With DFT (LDA), we obtain for C4Cl3CoO4Si in R3 (at 3 GPa) a mean electron effective mass of 5.82 m_e.
With SOGGA11, we obtain for AlB2-type BaGa2 in P6/mmm a density of states within about 0.2 eV of the Fermi level of 0.536 states/eV per atom, a shear modulus (Hill average) of 25.40 GPa, a Young's modulus (Hill average) of 59.77 GPa, an elastic constant C11 of 77.11 GPa, an elastic constant C12 of 19.08 GPa and an elastic constant C13 of 7.12 GPa.
Calculations on monoclinic In4N3P in Cm (+1.6% isotropic strain within the (001) plane) with GFN1-xTB (tight binding) yield an energy relative to the unstrained cell of 3.399 meV/atom and a mean in-plane stress, positive in tension of 1.734 GPa.
Calculations on orthorhombic CO in Pnma (P = 0.5 GPa) with r2SCAN+D3(BJ) yield a volume of 18.0 Å³/atom.
With DFT (r2SCAN), we obtain for tetragonal AgAlGeO4 in I-4 (-1.2% isotropic strain within the (001) plane) a hole mass (harmonic mean over directions) of 3.495 m_e, an energy relative to the unstrained cell of 1.279 meV/atom and a mean in-plane stress, positive in tension of -1.043 GPa.
Calculations on cubic CrNi7 in Fm-3m with OFR2 (remark: doubtful: it includes the strain energy of another functional's geometry) yield a formation energy of 0.03 eV/atom.
With PET-OMat-S+D3(BJ) (machine-learned potential), we obtain for cubic TiMnRhGe in F-43m a volume of 12.9 Å³/atom.
Calculations on C4H9N5 in C2/c (-1% biaxial strain in the (001) plane) with rVV10 (remark: doubtful) yield a hole mass (harmonic mean over directions) of 3.742 m_e.
Calculations on tetragonal ordered LaCd0.5Zn0.5AsO in P-4m2 with hybrid DFT (HSE06) yield a mean electron effective mass of 0.24 m_e.
With DFT (LDA), we obtain for rhombohedral ordered Al0.5In0.5S in R3m a shear modulus (Hill average) of 38.64 GPa, a Young's modulus (Hill average) of 96.67 GPa, an elastic constant C11 of 120.0 GPa, an elastic constant C12 of 38.50 GPa, an elastic constant C13 of 33.54 GPa and an elastic constant C33 of 131.1 GPa.
Calculations on tetragonal VCo6Ge in P4/mmm with TASK (remark: doubtful) yield a net magnetic moment of 0.82 μB/atom.
Calculations on trigonal ordered Hf0.75Ti0.25Se1.75Te0.25 in P3m1 (same cell size and shape as Hf3ZrSe7Te) with DFT (r2SCAN) yield a density of states within about 0.4 eV of the Fermi level of 0.213 states/eV per atom.